freestanding (101)-oriented tetragonal Hf0.5Zr0.5O2 (P42/nmc) thin film with a thickness of 6 cation layers, indexed on a 3.6 × 3.6 × 5.2 Å cell, Hf and Zr in alternate planes, 1×2 cell, bare, doped with 2 La for Hf and 1 O vacancy per 90 Å² cell, dopants in the second cation layer at the face with the lower vacuum level before doping; LDA on r2SCAN+rVV10 geometries (remark: not checked against measurements); La solution energy with hexagonal La2O3 as reactant and monoclinic HfO2 as product: -0.485 eV per La; change in the vacuum-level step ΔE_vac due to doping (high-E_vac minus low-E_vac surface, labeled before doping): 0.77 eV